{"formula": "cubic Cu3AsS4", "sg": "P-43m", "case": "+2% biaxial strain parallel to (111)", "xc": "PET-MAD-S 1.6 (machine-learned potential)", "strain energy Es [meV atom⁻¹]": 6.866, "mean in-plane stress (negative in compression) [GPa]": 2.891}
{"formula": "orthorhombic Rb3CuI2 (rubidium copper iodide)", "sg": "Immm", "case": "biaxially strained by +1.5% in the (001) plane, cell otherwise fixed", "xc": "MACE-MPA-0 (machine-learned potential)", "strain energy Es [meV atom⁻¹]": 1.292, "mean in-plane stress (negative in compression) [GPa]": 0.270}